Simulation summary

Formula	Space group	System	Theory	Remark	Result
B19 TiPd	-	biaxially strained by +1.2% in the (100) plane	HSE12	-	theoretical E_gap 0.0 eV
Pb2 Se3 Zn1	P-3m1	-	HISS+SOC	doubtful: the gap is so narrow that the bands may be crossed or inverted	theoretical minimum vertical band gap 0.454 eV
B2 CoAl	Pm-3m	[001]–[110] shear strain: +3%	HSEsol	without LO-TO splitting	highest phonon wavenumber at q = 0 (without LO–TO splitting) 374 cm^-1
PbHg4Se4Te	I-4m2	on the lattice of CdHg4Se4Te	DFT-r2SCAN	without LO-TO splitting	highest phonon wavenumber at q = 0 (without LO–TO splitting) 175 cm^-1
As2 Au1 La1 Zn1	P3m1	-	DFT-HSE06	-	average volume per atom 23 Å³ per atom
Ag1 Ba1 Sn3	I4mm	-	PBEsol+U	-	electronic DOS in a window of about ±0.2 eV centered on the Fermi energy 0.265 states/eV per atom
ordered In0.5Al0.5P0.5Sb0.5	Pmm2	pressure: 0.5 GPa	B3PW91	-	theoretical E_gap 1.3 eV
Al1 Au1 S4 Sn1	I-4	-	RPA@r2SCAN	-	enthalpy of formation -0.7 eV atom⁻¹
MnHfBr6	R-3	-	DFT-PBEsol	-	average volume per atom 28 Å³ per atom
BaLaGa2Ge2	P-3m1	-	DFT-r2SCAN	-	electrical resistivity at 300 K 94 μΩ cm
Mo1 N2	P-6m2	biaxially strained by +1.5% in the (0001) plane	DFT-r2SCAN	-	out-of-plane strain normal to (0001) -0.554 %
ordered Mg0.75Hg0.25S	P-43m	-	GAM	-	lowest zone-centre optic mode frequency (negative when imaginary) 54.66 cm^-1; mean electronic dielectric constant ε∞ 4.602; direction-averaged n(0) 2.145; refractive index difference ne − no 0.000